In7GaP7Sb in Cm, neutral interstitial P, 32-site supercell, all Δμ = 0 relative to the elemental phases
functional: DFT-LDA
remark: doubtful: it includes the strain energy of another functional's geometry
formation energy: 1.97 eV

Ti3VO8 in Immm, neutral interstitial O, 36-site supercell, all Δμ = 0 relative to the elemental phases
functional: r2SCAN meta-GGA
remark: doubtful: it includes the strain energy of another functional's geometry
formation energy: 1.61 eV

LaYBi in P4/nmm, neutral La monovacancy, 24-site supercell, all Δμ = 0 relative to the elemental phases
functional: PET-OMAD-S (machine-learned potential)
formation energy: 1.76 eV

YPtSi in Pnma, neutral Pt vacancy, 24-atom cell, from the pure elements
functional: SOGGA
formation energy: 3.29 eV

Mo2Ru4CuAl in R-3m, neutral Mo-on-Ru antisite defect (8-fold site), 32-site supercell, all Δμ = 0 relative to the elemental phases
functional: DFT-LDA
remark: doubtful: it includes the strain energy of another functional's geometry
formation energy: 0.56 eV

ordered In2.5Ga0.5S4 in I-4, neutral In monovacancy (6-fold site), 28-site supercell, all Δμ = 0 relative to the elemental phases
functional: r2SCAN+SOC
remark: doubtful: it includes the strain energy of another functional's geometry
formation energy: -0.38 eV

hexagonal close-packed Rb, neutral interstitial Rb, 36-site supercell, all Δμ = 0 relative to the elemental phases
functional: MACE-MPA-0 (machine-learned potential)
formation energy: 0.58 eV

TiPdNi4 in F-43m, neutral Ti-on-Pd antisite defect, 24-site supercell, all Δμ = 0 relative to the elemental phases
functional: DFT (PBEsol)
formation energy: -0.92 eV

Mg3GaAlN4 in Cc, neutral Mg monovacancy (site 3 of 3), 36-site supercell, all Δμ = 0 relative to the elemental phases
functional: DFT-LDA
remark: doubtful: it includes the strain energy of another functional's geometry
formation energy: 4.22 eV

Ba2SiS4 in P2_1/m, neutral Ba monovacancy (11-fold site), 28-site supercell, all Δμ = 0 relative to the elemental phases
functional: AM05
remark: doubtful: it includes the strain energy of another functional's geometry
formation energy: 7.35 eV

LaIr2GaGe in P4/nmm, neutral interstitial Ga, 30-site supercell, all Δμ = 0 relative to the elemental phases
functional: BLYP
remark: doubtful: it includes the strain energy of another functional's geometry
formation energy: 4.05 eV

GeTe, neutral Ge-on-Te antisite defect in a sheet, 36-atom supercell, Ge-rich conditions
functional: WC
remark: doubtful: it includes the strain energy of another functional's geometry
formation energy: 1.27 eV

CdSnGeO5 in C2/c, neutral Sn monovacancy, 32-site supercell, all Δμ = 0 relative to the elemental phases
functional: MACE-MPA-0 (machine-learned potential)
formation energy: 10.86 eV

NiNbGe2 in P4/nmm, neutral interstitial Ni, 32-site supercell, all Δμ = 0 relative to the elemental phases
functional: DFT (PBEsol)
formation energy: 0.77 eV

double perovskite Cs2NaBiF6, neutral H in an interstitial position, 30-site supercell, all Δμ = 0 relative to the elemental phases
functional: DFT-LDA
remark: doubtful: it includes the strain energy of another functional's geometry
formation energy: 1.58 eV

WGeAs in C2/m, neutral Ge vacancy, 36-atom cell, from the pure elements
functional: r2SCAN+D3(BJ)
formation energy: 3.33 eV